TaRh4Al5 (P4/mmm) by LDA (remark: doubtful: it includes the strain energy of another functional's geometry) → ΔH_f -0.92 eV atom⁻¹
Li2ZnSiSe4 (I-4) by OFR2 → calculated smallest direct gap 2.920 eV
Al4P2AsSb (Pmm2), at 1.5 GPa by HSE06 → calculated smallest direct gap 1.291 eV
V₂TiReS₈ (Pmm2) by HSE06+D3(BJ) → ΔH_f -1.13 eV atom⁻¹
In₃GaAlAs₅ (Cm), in the In₃GaAlP₅ lattice by PBE0 → calculated VBM–CBM gap 2.21 eV
AsSe₃S₂F (P1) by r2SCAN+D3(BJ) → hole effective mass m_h* harmonically averaged over directions 0.667 m₀, Voigt–Reuss–Hill shear modulus 6.90 GPa, VRH Young's modulus 17.82 GPa, maximum zone-centre phonon frequency ω_max of the modelled cell 555.5 cm^-1, Hill-averaged Poisson ratio 0.290
Ti3NiRh2 (P4/mmm) by PBEsol (remark: without LO-TO splitting) → highest phonon wavenumber at q = 0 (without LO–TO splitting) 264 cm^-1
BaO (F4̄3m) by HSE06 → calculated VBM–CBM gap 3.49 eV [experiment: BaO (Fm-3m): band gap 4.2 eV (single crystal)]